First-principles data

Compound & System & Functional & Remark & Result \\
\hline
bare InP (110) substrate & surface In atom (bonded to 3 P, and to O of the adsorbate; 2.6 Å below the adsorbate-free surface's top heavy atom) beside reacted RuO4 (split into O3Ru (on In and P) and O (on In and P)), coverage 0.68 per nm² & r2SCAN ΔSCF on r2SCAN+rVV10 geometries & its lab check passed, but had no case like this; its calibration, in a metal, may not carry over; other products may be lower & In 3d5/2 BE (vs. E$_{vac}$ of the adsorbate-free surface, one-point calibration to experiment) 449.46 eV \\
germanium (100) surface in the 2×1 reconstruction with one fluorine atom at each end of every dimer & etch step (*Ge)2(*GeF)GeF + HCl(g) → (*Ge)2GeClF + *GeHF (HCl breaking the Ge-Ge dimer bond), 1.28 nm² cell & RPBE//r2SCAN+rVV10 & r2SCAN+rVV10 missed its lab check on barriers & activation barrier relative to the adsorbed reactants 1.08 eV; ΔE‡ measured from the separated reactants 1.18 eV; reverse barrier height 1.37 eV; overall reaction barrier, taken as the greatest climb from any state to one after it 1.18 eV \\
a-InGaZnO (In:Ga:Zn = 1:2:1) & O atom (bonded to 1 In, 2 Ga and 1 Zn; 3.07 Å from the defect) at interstitial H (charge +1; as a hydroxyl; nearest metals Ga at 2.4 Å, Ga at 2.4 Å, Zn at 2.6 Å, Zn at 2.7 Å and In at 2.8 Å) & HSE06 on r2SCAN geometries & such values missed their lab check; a learned potential made the glass & ¹⁷O C_Q 1.25 MHz \\
anatase O$_2$Ti & vacant titanium site (Va$_\text{Ti}$), net spin 2 μB at charge 0 and 1 μB at charge -1, in a metastable form at charge 0 & DFT (r2SCAN) & one charge is never the lowest (negative U); such energies were too low in their lab check & vertical emission energy for radiative capture of an electron by the defect in charge state 0 0.28 eV \\
the aqueous cleavage of the Si-O bond of Si(OH)F2-OSiH3 (a cluster model of SiO2) by acid hydrolysis with H3O⁺ & 4 further explicit waters, etchant at 1 mol/L, associative path & ωB97M-V/SMD//B3LYP-D4 & this method missed its lab check; probably too high, as the hydronium must stay beside the bond & ΔG$_{PC}$ relative to isolated reactants (T = 25 °C) 41.2 kJ/mol \\
bare C54-TiSi2(001) & surface Ti atom (bonded to 8 Si, and to N of the adsorbate; 0.1 Å above the adsorbate-free surface's top heavy atom) beside reacted HfCp(NMe2)3 (split into C6H18HfN3 (on Si and Ti) and C5H5 (on Ti)), coverage 0.64 per nm² & RPBE ΔSCF on r2SCAN+rVV10 geometries & its lab check passed, but had no case like this; the thin slab distorts; the surface is metastable, as it has a lower form; its calibration, in a metal, may not carry over; other products may be lower & BE(Ti 2p3/2) relative to the Fermi edge with single-line experimental calibration 453.95 eV \\
amorphous Al$_2$O$_3$/amorphous SiO$_2$ heterostructure & O atom (bonded to 1 H at 0.96 Å, 1 Si at 1.71 Å and 1 Al at 1.83 Å; bonded to the added H; 0.4 Å into the amorphous Al2O3 from the interface) at an O vacancy with added 2 H (charge +2; 0.4 Å into the amorphous Al2O3 from the interface) in a stack & PBEsol ΔSCF on HSE06 geometries & atoms' shifts narrowly missed their lab check; one small model of the interface; includes a wider rearrangement of the stack & O 1s CLS vs. the same atom with the defect absent 2.66 eV; initial-state contribution to the O 1s core-level shift relative to the same atom without the defect 2.29 eV; final-state term of ΔE$_B$(O 1s) relative to the same atom in the defect-free model 0.37 eV \\
amorphous Ga-Zn oxide (Ga:Zn = 5:1) & O atom (bonded to 3 Ga; 3.93 Å from the defect) at an O vacancy (charge 0; the missing O was bonded to 3 Ga; nearest metals Ga at 1.5 Å, Ga at 1.6 Å, Ga at 2.1 Å, Ga at 3.6 Å and Ga at 3.7 Å) & DFT (r2SCAN) & not checked against measurements; a learned potential made the glass; with the core hole its sign may differ & ΔE$_B$(O 1s, initial state) with respect to the pristine-film O average -0.21 eV; initial-state chemical shift of the O 1s XPS binding energy from the same atom's defect-free value 0.06 eV \\